Simulation summary

tetragonal BaAu2As2 [#139]
functional: r2SCAN
enthalpy of formation: -0.57 eV/atom

GdFeO3-type BaZrS3
functional: r2SCAN+rVV10
enthalpy of formation: -2.16 eV/atom

tetragonal SrLaCuO4 [#107]
functional: PBE
enthalpy of formation: -2.21 eV/atom

triclinic Re(PO4)F [#2]
functional: r2SCAN+rVV10
enthalpy of formation: -2.05 eV/atom

CsGdGeS4 [P21]
functional: r2SCAN+rVV10
enthalpy of formation: -1.50 eV/atom

triclinic PdCl2 [#2]
functional: r2SCAN+rVV10
enthalpy of formation: -0.68 eV/atom
experiment: PdCl2 (phase not stated): formation enthalpy = -171.5 kJ/mol, or -0.5925 eV/atom (298 K)

tetragonal Li11O2Br7 [#139]
functional: PBE
enthalpy of formation: -1.63 eV/atom

cubic Li2LuAg [#216]
functional: r2SCAN
enthalpy of formation: -0.01 eV/atom